Crystal & Case & Method & Remark & Segregation energy from substitutional solution in bulk rhodium (negative when the solute is bound) [eV] \\
\hline
Rh(Zr) Σ11 (113)/[1-10] symmetric tilt grain boundary, fcc Rh host with Zr at the boundary & Rh substitutional site, 1.3 Å off the boundary plane, 1 solute/0.84 nm² & r2SCAN & this method missed its lab check & -0.16 \\